{"compound": "Sc3CoAl3Si2", "space_group": "P-62m", "method": "TM", "formation energy [eV/atom]": -0.8}
{"compound": "TiHf3C4", "space_group": "Pmmm, orthorhombic", "method": "DFT-HSE06", "remark": "doubtful: it includes the strain energy of another functional's geometry", "formation energy [eV/atom]": -1.0}
{"compound": "Ni2TaSi2", "space_group": "I4/mmm, tetragonal", "method": "BLYP", "formation energy [eV/atom]": -0.3}
{"compound": "Pd10NbTa", "space_group": "C2/m, monoclinic", "method": "DFT-r2SCAN", "formation energy [eV/atom]": -0.4}
{"compound": "BeMg3S4", "space_group": "R-3m, rhombohedral", "method": "DFT-r2SCAN", "formation energy [eV/atom]": -1.4}
{"compound": "SnBe2SiAs4", "space_group": "I-4, tetragonal", "method": "DFT-PBEsol", "formation energy [eV/atom]": -0.2}
{"compound": "Ta2TiN3", "space_group": "P63/mmc", "method": "r2SCAN+SOC", "formation energy [eV/atom]": -1.2}
{"compound": "InSb3STe5", "space_group": "Pm, monoclinic", "method": "DFT (LDA)", "remark": "doubtful: it includes the strain energy of another functional's geometry", "formation energy [eV/atom]": -0.2}